DFT results

Within r2SCAN+rVV10, In2TaNb2S6 [No. 155] is found to have an energy of formation of -1.10 eV/atom.

LaErS3 [No. 11] was studied in r²SCAN, where its energy of formation equals -2.48 eV/atom.

Tl3Pu2Br8 [No. 12] was studied in r2SCAN+rVV10, where its energy of formation equals -1.42 eV/atom.

C14H12O4S8 [No. 2] was studied in r2SCAN+rVV10, where its energy of formation equals -0.06 eV/atom.